| Crystal | Symmetry | Theory | Result |
|---|---|---|---|
| Rb2SnTeS2 | C2/m | r²SCAN+rVV10 | DOS effective mass m$_{d}$* of the conduction band 0.60 m_0; effective density of states for electrons at T = 300 K 1.2e+19 cm⁻³; splitting between the lowest and second-lowest conduction bands 0.27 eV; effective mass of holes 1.3 m_0; density-of-states mass m$_{d}$* for holes 1.4 m_0; effective density of states at the valence band edge at 300 K 4.4e+19 cm⁻³ |
| RbMgSn | C2/m | r2SCAN meta-GGA | DOS effective mass m$_{d}$* of the conduction band 1.2 m_0; effective density of states for electrons at T = 300 K 3.5e+19 cm⁻³; splitting between the lowest and second-lowest conduction bands 1.66 eV; effective mass of holes 0.60 m_0; density-of-states mass m$_{d}$* for holes 1.5 m_0; effective density of states at the valence band edge at 300 K 4.5e+19 cm⁻³ |
| GdOI | P4/nmm | r²SCAN+rVV10 | DOS effective mass m$_{d}$* of the conduction band 4.7 m_0; effective density of states for electrons at T = 300 K 2.5e+20 cm⁻³; energy of the next same-spin conduction band above the lowest conduction band 0.08 eV; effective mass of holes 0.76 m_0; density-of-states mass m$_{d}$* for holes 4.0 m_0; effective density of states at the valence band edge at 300 K 2e+20 cm⁻³ |
| Tl$_{2}$NpI$_{2}$Cl$_{4}$ | C2/m, monoclinic | r²SCAN+rVV10 | DOS effective mass m$_{d}$* of the conduction band 4.3 m_0; effective density of states for electrons at T = 300 K 2.3e+20 cm⁻³; energy of the next same-spin conduction band above the lowest conduction band 0.00 eV; energy separation to the opposite-spin conduction band minimum 0.79 eV; effective mass of holes 4.0 m_0; density-of-states mass m$_{d}$* for holes 4.5 m_0 |